Calculated properties

optB88-vdW//rev-vdW-DF2 run on reaction Ni(EtCp)* → Ni(cyclo[C(CHCH3)CHCHCHCH])* + H* on Ni(111) (remark: the same calculation in rev-vdW-DF2 missed its lab check) finished: E_TS − E_IS, with the adsorbed reactant as initial state = 0.84 eV